Si(110)–H surface, band of the Si-H stretch of SiH bonded to Ge and two Si (2 modes per cell) at the reacting site before the step H* + H* → H2(g) (at two bonded surface atoms (Si-H and Ge-H)), lateral cell size 1.3 nm² | rev-vdW-DF2 | harmonic wavenumber (intensity-weighted mean) 2075 cm-1
α-cristobalite SiO2(101) with 4.9 single silanols per nm², band of the antisymmetric deformation of CH3 bonded to N (8 modes per cell) at the reacting site after the step O-H* + HfCp(NMe2)3 → O-Hf(C5H5)(NMe2)2* + HNMe2, 1.6 nm² cell | r²SCAN+rVV10 (remark: such values missed their lab check in r2SCAN+rVV10; the product may have lower forms) | harmonic wavenumber (intensity-weighted mean) 1482 cm-1 | harmonic wavenumber with D in place of H 1064 cm-1